Computed values

Hf2O2STe in P21 was studied in LDA, where its mean distance from Hf to its 3 nearest neighbours equals 2.088 Å.